{"compound": "HCl-induced splitting of Ge(OH)2F-OGe(OH)3 (GeO2 model cluster) at its Ge–O bond under aqueous conditions", "system": "3 additional explicit water molecules, 1 M preassociated etchant, associative pathway", "method": "ωB97M-V/SMD//B3LYP-D4", "remark": "this method missed its lab check", "maximum Gibbs energy rise from the reactants or any minimum to a later transition state at 25 °C [kJ/mol]": 25.6, "log10(k_Eyring/s⁻¹) per bond at 25 °C with 1 mol/L pre-associated etchant": 8.3}
{"compound": "(Li, Ti)-codoped w-AlN with Li on 4.17% and Ti on 8.33% of cation sites", "system": "zero stress, single Al42Ti4Li2N48 SQS, homogeneous polarization switching via the nonpolar h-BN-like phase", "method": "DFT (LDA)", "remark": "not checked against measurements", "ΔE_sw (switching barrier) [meV per formula unit]": 117.2, "reaction energy of polarization switching, E_final − E_initial, without dopant rearrangement [meV per formula unit]": -5.1, "P_s along c (ΔP/2) [μC/cm²]": 131.8}
{"compound": "the reaction CHNH* → CNH* + H* on Al-terminated γ-TiAl(110)", "method": "harmonic transition-state theory on rev-vdW-DF2", "remark": "this method missed its lab check on barriers", "log10 of the forward rate constant in s⁻¹ at 200 °C": 11.4, "log10 of the forward rate constant in s⁻¹ at 300 °C": 11.7, "log10 of the forward rate constant in s⁻¹ at 400 °C": 12.0, "log10 of the backward rate constant in site⁻¹ s⁻¹ at 300 °C and unit coverages": 7.8}
{"compound": "the reaction Al(C2H5)3* + TaF5* → Al(C2H5)3F* + TaF4* on Al-terminated Al3Ta(110)", "method": "RPBE//rev-vdW-DF2", "remark": "only an estimate, as no saddle converged; further bonds break past the saddle", "barrier height from the separately adsorbed reactants [eV]": 0.16}
{"compound": "amorphous In-Ga-Zn oxide (In:Ga:Zn = 4:2:3)", "system": "In atom (bonded to 5 O; 3.13 Å from the defect) at an O vacancy holding one H (charge -1; as H on metal; the missing O was bonded to 2 In and 1 Ga; nearest metals In at 1.9 Å, In at 2.1 Å, Ga at 2.9 Å, In at 3.1 Å and Ga at 3.2 Å)", "method": "DFT (r2SCAN)", "remark": "not checked against measurements; a learned potential made the glass; it may ionize in a larger cell; metals trap two of the electrons, and in HSE06 such forms are almost never as stable as charge +1; includes a lasting rearrangement of the glass; without the cell's charged background, about 0.2 eV higher per unit of positive charge; with the core hole its sign may differ", "ΔE_B(In 1s, initial state) with respect to the pristine-film In average [eV]": 0.13, "In 1s BE shift (initial state only, same atom, defective minus pristine) [eV]": -0.04}
{"compound": "the reaction Al(CH3)2* + MoF5* → Al(CH3)2F* + MoF4* on Mo(110)", "method": "harmonic transition-state theory on rev-vdW-DF2", "remark": "this method missed its lab check on barriers; a pose with a barely broken bond is lower; only an estimate, as no saddle converged", "log10 of the backward rate constant in site⁻¹ s⁻¹ at 300 °C and unit coverages": 4.0}
{"compound": "bare MgO(100)", "method": "r²SCAN+rVV10", "remark": "a thin slab's edges, which may be those of its other face", "E_VBM vs. vacuum level [eV]": -5.46, "conduction band edge energy on the absolute vacuum scale [eV]": -1.36}
{"compound": "gas-phase ion-pair formation e⁻ + SiMe(NCO) → Si(NCO)⁺ + CH3⁻ + e⁻", "method": "B2GP-PLYP-D3(BJ)//ωB97X-D3(BJ)", "remark": "not checked against measurements", "thermochemical threshold E_th(0 K) [eV]": 9.96}
{"compound": "amorphous SiO2 with 2.1 OSiMe3 and 2.1 OH per nm²", "system": "O atom (in CH2O2; bonded to H and C; donating an H bond to O) of reacted HCOOH (turned into C2H5O2 (with CH3 from the slab, on Si)), adsorbed at an areal density of 0.69/nm²", "method": "r²SCAN ΔSCF on r²SCAN+rVV10 geometries", "remark": "not checked against measurements; one small patch, and a learned potential made the glass; the surface is metastable, as it has a lower form; other products may be lower", "ΔE_B(O 1s) referenced to gas-phase HCOOH (O bonded to H and C) [eV]": -3.36, "initial-state part of the O 1s shift (relative to O bonded to H and C in gaseous HCOOH) [eV]": -2.18, "final-state (screening) part of the O 1s shift (relative to O bonded to H and C in gaseous HCOOH) [eV]": -1.18}
{"compound": "amorphous InGaZnO4 of low density (5.24 g/cm³)", "system": "O atom (bonded to 2 In and 2 Zn at 1.98 to 2.19 Å), defect-free, quenched sample 2", "method": "r²SCAN with semicore states", "remark": "such values missed their lab check; a learned potential made the glass", "¹⁷O quadrupolar coupling constant C_Q [MHz]": -2.08}
{"compound": "N_O defect in a-Ga-Zn-O (Ga/Zn = 5/1)", "system": "at an O site with original bond lengths of 1.84 and 1.86 Å (Ga–O) and 2.03 Å (Zn–O), E_F at the CBM, relative to ½N2 and ½O2", "method": "hybrid DFT (HSE06)", "remark": "a learned potential made the glass; not checked against measurements, and a related check on crystals missed; one site in one model", "defect formation energy, q = +1 [eV]": 6.36, "defect formation energy, q = -1 [eV]": 2.91}
{"compound": "Si", "space_group": "No. 227", "system": "1/6[11-2](111) slip, slip between the closely spaced atomic planes (glide set)", "method": "DFT (r2SCAN)", "remark": "not checked against measurements", "unstable stacking-fault energy, relaxed only along the normal [mJ/m²]": 1912, "fraction of the full slip at which the generalized stacking fault energy peaks, relaxed only along the normal": 0.5, "ideal shear strength (atoms relaxed only normal to the slip plane) [GPa]": 28.63, "γ-surface energy at the full slip vector, atoms relaxed only perpendicular to the slip plane [mJ/m²]": 54.6}
{"compound": "4H-SiC", "space_group": "No. 186", "system": "interstitial nitrogen (N_i), 4H polytype, neutral, 1 unpaired electron, 1e20 defects/cm³", "method": "PBEsol (partly with r²SCAN force constants) + T-matrix and Boltzmann transport", "remark": "the same calculation in r2SCAN missed its lab check; leaves out scattering by the defect's spin or reorientation; from a small supercell, whose images affect the defect strongly", "lattice thermal conductivity perpendicular to the c axis at 300 K [W/mK]": 207, "lattice thermal conductivity along the c axis at 300 K [W/mK]": 176}
{"compound": "In-doped rocksalt AlN with 8.33% of the cation sites substituted", "system": "stress-free, Al44In4N48 SQS supercell, one configuration", "method": "r²SCAN+rVV10", "remark": "this method missed its lab check", "energy above the wurtzite phase [meV per formula unit]": 383.1}
{"compound": "SiCl3CH3* → CH3* + SiCl3* reaction on silicon-terminated MnP-type RhSi(011) (axes b < a < c)", "method": "harmonic transition-state theory on r²SCAN+rVV10//rev-vdW-DF2", "remark": "the same calculation in rev-vdW-DF2 missed its lab check on barriers; a structure isn't fully relaxed", "log10 of the forward rate constant in s⁻¹ at 200 °C": -7.6, "log10 of the forward rate constant in s⁻¹ at 300 °C": -3.9, "log10 of the forward rate constant in s⁻¹ at 400 °C": -1.4, "log10 of the backward rate constant in site⁻¹ s⁻¹ at 300 °C and unit coverages": -12.7, "log10 of the probability of reaction per surface impingement from the gas at 300 °C": -15.7}
{"compound": "Li2PtSb (lithium platinum antimonide)", "space_group": "No. 216", "system": "geometry optimized at the r²SCAN level", "method": "hybrid DFT (HSE06)", "specific Sharvin conductance, (001) plane [×10¹⁵ S/m²]": 0.631, "specific Sharvin conductance, (110) plane [×10¹⁵ S/m²]": 0.638, "specific Sharvin conductance, (111) plane [×10¹⁵ S/m²]": 0.664}
{"compound": "gaseous Zr(NH2)(NMe2)2", "system": "name: amidobis(dimethylamido)zirconium", "method": "ωB97M-V without VV10//ωB97X-D3(BJ)", "dipole moment μ [D]": 0.15}
{"compound": "amorphous Al2O3 with 7.2 OH per nm²", "system": "reaction O-H* + SiHCl3 → O-SiCl3* + H2, 1.11 nm² cell", "method": "HSE06-D3(BJ)//r²SCAN+rVV10", "remark": "r2SCAN+rVV10 missed its lab check on barriers; a higher saddle may lie on the way; one patch of a glass that a learned potential made; other bonds change too; the slab has a lower form", "E_TS relative to the separated reactants [eV]": -0.42}
{"compound": "single gas-phase pair of neutral Nb and Re atoms", "system": "lowest-lying state found, measured from the free-atom dissociation limit", "method": "scalar-relativistic PBE0", "remark": "not checked against measurements; lacks spin-orbit coupling, which matters here", "interaction potential at an internuclear distance of 1.8 Å [eV]": -2.638, "interaction potential at an internuclear distance of 2 Å [eV]": -3.779}
{"compound": "uncovered (0001) face of ruthenium", "system": "C atom (bonded to 2 F, and to 2 Ru of the surface) of intact adsorbed CF2, adsorbed at an areal density of 0.99/nm²", "method": "r²SCAN ΔSCF on r²SCAN+rVV10 geometries", "remark": "its lab check passed, but had no case like this", "C 1s XPS peak position on a Fermi-referenced binding-energy scale calibrated with one measured line [eV]": 286.51}
{"compound": "the reaction CH2CO* → CH2C* + O* on Rh(211)", "method": "harmonic transition-state theory on r²SCAN+rVV10//rev-vdW-DF2", "remark": "the same calculation in rev-vdW-DF2 missed its lab check on barriers; the slab's lower magnetic state isn't used", "log10 of the forward rate constant in s⁻¹ at 200 °C": 6.4, "log10 of the forward rate constant in s⁻¹ at 300 °C": 7.6, "log10 of the forward rate constant in s⁻¹ at 400 °C": 8.4, "log10 of the backward rate constant in site⁻¹ s⁻¹ at 300 °C and unit coverages": 4.7, "log10 of the probability of reaction per surface impingement from the gas at 300 °C": 0.0}
{"compound": "a C dangling bond (backed by three Si, a C adatom over a second-layer C) near the interface of nitrided SiO2 on the polar faces of 4H-SiC", "system": "0.5 Å into the amorphous SiO2 from interface 1, the Si face, (0001), of 4H-SiC against nitrided SiO2, total charge 0, reaction: C• + H2 → C-H + H", "method": "r²SCAN + harmonic transition-state theory", "remark": "one path at one site in one model; only H's modes are counted; no tunnelling; the same calculation in HSE06 missed its lab check", "hydrogen/deuterium rate ratio of the forward reaction at 125 °C": 3.5, "hydrogen/deuterium rate ratio of the forward reaction at 400 °C": 2.6, "KIE (k_H/k_D) of the reverse reaction at 125 °C": 2.4, "KIE (k_H/k_D) of the reverse reaction at 400 °C": 1.9}
{"compound": "Mo5Si3 (molybdenum silicide)", "space_group": "No. 140", "system": "Mo-rich by 0.2 at.%", "method": "r²SCAN + dilute-defect thermodynamics", "remark": "this method missed its lab check on diffusion in compounds; a lower path may exist", "Q_2V,eff (∥ c, 300 °C), E_f,2V + E_m,2V [eV]": 4.39}
{"compound": "the gas-phase dissociative electron attachment e⁻ + W(tBu)F5 → WF5 + tBu⁻", "method": "PBE0-D3(BJ)//ωB97X-D3(BJ)", "remark": "not checked against measurements", "thermochemical threshold E_th(0 K) [eV]": 1.90}